MgMn2F6 in R-3, (0001) surface, 20.3 Å film
functional: TM
remark: doubtful: it includes the strain energy of another functional's geometry
surface energy: 0.4 J/m2

Nb2TiSb in P42/mmc, tetragonal, neutral Ti-on-Nb antisite, 32-atom cell, from the pure elements
functional: MS0
remark: doubtful: it includes the strain energy of another functional's geometry
formation energy: -0.1 eV

Ti5B3Si2 in C2/m, monoclinic
functional: DFT (r2SCAN)
density of states within about 0.4 eV of the Fermi level: 0.466 states/eV per atom

AuPb2I7 (100) in P-1, triclinic, 17.3 Å film
functional: DFT (PBEsol)
calculated smallest direct gap: 0.971 eV

manganese disilicide (MnSi2) in I4/mmm, tetragonal, (001) facet, 7.3 Å film
functional: HISS
density of states within about 0.2 eV of the Fermi level: 0.239 states/eV per atom
spin polarisation near the Fermi level: -36.31 %
largest spin moment on one atom: 2.998 μB

Zn2AuPt5 in Pbam, orthorhombic
functional: hybrid DFT (HSE06)
density of states within about 0.4 eV of the Fermi level: 0.585 states/eV per atom

PbRb4Br6 in R-3c, rhombohedral, Se on the Br site, 8.33% Se
functional: DFT (PBEsol)
calculated widest gap near the Fermi level: 2.995 eV
calculated gap between filled and empty levels: 0.086 eV

BeGeAs2 (110) in I-42d, tetragonal, 7.6 Å film
functional: DFT (r2SCAN)
electron affinity: 4.7 eV